Q: What does r2SCAN give for a defect pair of an O monovacancy and a H interstitial in baddeleyite-type HfO2 (defect charge +1, O site with CN = 3, host d(O–Hf) = 2.04–2.14 Å) (remark: the H fills the vacancy)?
A: The average Bader charge of 2 Hf atoms 2.1 Å from the defect center is 2.60 e, the Bader atomic charge at a single Hf site (distance to defect centre: 2.2 Å) is 2.61 e, the Bader atomic charge at a single O site (distance to defect centre: 2.4 Å) is -1.36 e, the Bader atomic charge at a single O site (distance to defect centre: 2.5 Å) is -1.30 e, the average Bader charge of 3 O atoms 2.7 Å from the defect center is -1.30 e and the Bader atomic charge at a single O site (distance to defect centre: 2.8 Å) is -1.30 e.

Task: estimate the r2SCAN with semicore states result for a Zn atom (bonded to 4 O at 1.95 to 2.04 Å) in amorphous Ga-Zn oxide (Ga:Zn = 1:5) (defect-free, quenched sample 1) (remark: such values missed their lab check; a learned potential made the glass).
Answer: ⁶⁷Zn NQCC (C_Q) 15.2 MHz

Q: What does ωB97M-V without VV10//ωB97X-D3(BJ) give for gaseous OSiMe3 (name: trimethylsiloxyl radical) (remark: not checked against measurements)?
A: The mean static electronic polarizability volume α′ is 10.4 Å3.

Task: estimate the HSE06 on r2SCAN geometries result for an In atom (bonded to 6 O; 3.72 Å from the defect) at an O vacancy holding one H (charge +1; as H on metal; the missing O was bonded to 3 In and 1 Zn; nearest metals Zn at 2.1 Å, In at 2.1 Å, In at 2.6 Å, In at 2.8 Å and Ga at 3.0 Å) in InGaZnO4 (amorphous) (remark: such values missed their lab check, which had only other elements; a learned potential made the glass; the structure isn't a minimum in HSE06).
Answer: nuclear quadrupole interaction constant C_Q(¹¹⁵In) 227 MHz